BaTeS3 [Pnma]
functional: HSEsol
optical transition energy (median): 5.219 eV

SrGeV2O8 [C2/m], (110) surface, film thickness 9.2 Å
functional: SCAN
electron affinity: 5.5 eV

Pt5Ag [P4/mmm], (110) surface, film thickness 5.9 Å
functional: PBEsol
density of electronic states g(E) within roughly 0.2 eV on either side of the Fermi level: 1.562 states/eV per atom

HfTi3C2N2 [P4mm], vanadium substitutional on Ti (site 1 of 3), substituted fraction x = 1/12
functional: r2SCAN
lattice constant a: 3.101 angstrom
c lattice constant: 8.685 angstrom
average of the 6 shortest interatomic distances from the doping site: 2.198 angstrom
volume change per atom: -0.168 %